Ba3 S1 Te2 (P$\bar{3}$m1) was studied in optB88-vdW, where its hole mass (harmonic mean over directions) equals 0.443 m_e.
Ba1 Nb2 O6 (C2/m) was studied in optB88-vdW (remark: doubtful), where its hole mass (harmonic mean over directions) equals 1.377 m_e.
Ga1 In1 Te4 Zn1 (I$\bar{4}$) was studied in PBEsol, where its hole mass (harmonic mean over directions) equals 0.182 m_e.
Al1 Ga3 P3 Sb1 (R3m) was studied in r2SCAN+D3(BJ), where its hole mass (harmonic mean over directions) equals 0.208 m_e.
Ge1 Mg1 S4 Zn1 (I$\bar{4}$) was studied in PBEsol, where its hole mass (harmonic mean over directions) equals 0.562 m_e, its shear modulus (Hill average) equals 22.92 GPa, its Young's modulus (Hill average) equals 57.81 GPa, its elastic constant C11 equals 60.34 GPa and its elastic constant C12 equals 32.38 GPa.
Within mBEEF, MgCdSnSeS2 (Cm) is found to have a hole mass (harmonic mean over directions) of 0.543 m_e.
Ag2 Cs2 Se4 Ti1 (C222) was studied in r2SCAN, where its hole mass (harmonic mean over directions) equals 0.761 m_e.
Within mTASK, Be2SSe (I-42d) is found to have a hole mass (harmonic mean over directions) of 0.561 m_e.
Mg1 S1 Te3 Zn3 (Amm2) was studied in optPBE-vdW, where its hole mass (harmonic mean over directions) equals 0.236 m_e, its shear modulus (Hill average) equals 18.26 GPa, its Young's modulus (Hill average) equals 47.89 GPa, its Poisson's ratio (Hill average) equals 0.311 and its longitudinal speed of sound in a polycrystal equals 3.799 km/s.
Hg3 S2 Te1 (C2) was studied in r2SCAN+rVV10, where its hole mass (harmonic mean over directions) equals 1.013 m_e.
Within AM05, B1 Nb1 O4 (I$\bar{4}$) (remark: doubtful) is found to have a hole mass (harmonic mean over directions) of 2.065 m_e.
S1 Se2 Sr3 (P$\bar{3}$m1) was studied in r2SCAN, where its hole mass (harmonic mean over directions) equals 0.535 m_e.
Within r2SCAN+D4, MgCd3Zn3S7 (R3m) is found to have a hole mass (harmonic mean over directions) of 0.511 m_e.
In5 Sb3 Te3 (Pmm2) was studied in r2SCAN (remark: doubtful: the gap is so narrow that the bands may be inverted), where its hole mass (harmonic mean over directions) equals 0.370 m_e.
Within PBEsol, Cu2 Mg1 Se4 Si1 (I$\bar{4}$2m) is found to have a hole mass (harmonic mean over directions) of 0.312 m_e, a shear modulus (Hill average) of 24.20 GPa, a Young's modulus (Hill average) of 64.90 GPa, an elastic constant C11 of 90.74 GPa, an elastic constant C12 of 61.68 GPa and an elastic constant C13 of 56.59 GPa.
Within AK13, Cd1 Na2 O4 Zr1 (I$\bar{4}$) is found to have a hole mass (harmonic mean over directions) of 2.638 m_e.
Within PBEsol, Ag1 La1 Se1 Sr1 Te2 (Cmcm) is found to have a hole mass (harmonic mean over directions) of 0.496 m_e, a shear modulus (Hill average) of 23.13 GPa, a Young's modulus (Hill average) of 59.03 GPa, a Poisson's ratio (Hill average) of 0.276 and a longitudinal speed of sound in a polycrystal of 3.442 km/s.
SnSi5C6 (C222) was studied in r2SCAN+rVV10, where its hole mass (harmonic mean over directions) equals 0.498 m_e.
Within PBEsol, Al2 Cd1 Se3 Te1 (P1) (remark: doubtful) is found to have a hole mass (harmonic mean over directions) of 0.381 m_e.
Within HLE17, K2 S3 Sb1 Sc1 Te1 (Pm) (remark: doubtful) is found to have a hole mass (harmonic mean over directions) of 0.578 m_e.
Within r2SCAN, LaSbO4 (C2/c) (remark: doubtful) is found to have a hole mass (harmonic mean over directions) of 2.000 m_e.
Mg2HgZn3S6 (P3m1) was studied in r2SCAN+rVV10, where its hole mass (harmonic mean over directions) equals 0.584 m_e.
O3 Si1 Zn1 (R3c) was studied in PBEsol, where its hole mass (harmonic mean over directions) equals 1.985 m_e, its shear modulus (Hill average) equals 146.0 GPa, its Young's modulus (Hill average) equals 366.5 GPa, its elastic constant C11 equals 511.2 GPa, its elastic constant C12 equals 191.7 GPa and its elastic constant C13 equals 123.1 GPa.
Within PBEsol, AuGaSnS4 (I-4) is found to have a hole mass (harmonic mean over directions) of 0.312 m_e, a shear modulus (Hill average) of 15.58 GPa, a Young's modulus (Hill average) of 40.91 GPa, an elastic constant C11 of 49.66 GPa and an elastic constant C12 of 22.76 GPa.
Within r2SCAN, As2 Cd1 O6 Pb1 (R3) (remark: doubtful) is found to have a hole mass (harmonic mean over directions) of 5.154 m_e.
Within PBEsol+U, Ag1 S4 V1 Zn1 (I$\bar{4}$) is found to have a hole mass (harmonic mean over directions) of 1.110 m_e.
perovskite MgGeO3 (Pnma) was studied in PBEsol+D3(BJ) (remark: doubtful), where its hole mass (harmonic mean over directions) equals 1.376 m_e.
Cs1 Rb1 S1 Sb2 Te3 (P1) was studied in r2SCAN, where its hole mass (harmonic mean over directions) equals 1.867 m_e, its highest zone-centre vibration of the computed cell equals 343.7 cm⁻¹ and its energy of mixing from Rb2Sb2STe3 and Cs2Sb2STe3 in the P1 structure equals -1.303 meV/atom.
FrKI2 (R-3m) was studied in BEEF-vdW, where its hole mass (harmonic mean over directions) equals 1.410 m_e, its shear modulus (Hill average) equals 4.80 GPa, its Young's modulus (Hill average) equals 12.31 GPa, its elastic constant C11 equals 14.97 GPa and its elastic constant C12 equals 5.14 GPa.
Within SCAN, Sr2BiTaO6 (Fm-3m) is found to have a hole mass (harmonic mean over directions) of 0.334 m_e.
Within PBEsol+D3(BJ), Cd4 Mg1 S2 Se3 (C2) is found to have a hole mass (harmonic mean over directions) of 0.314 m_e.
Within r2SCAN+rVV10, As1 Cl1 Sr2 (R$\bar{3}$m) is found to have a hole mass (harmonic mean over directions) of 0.681 m_e.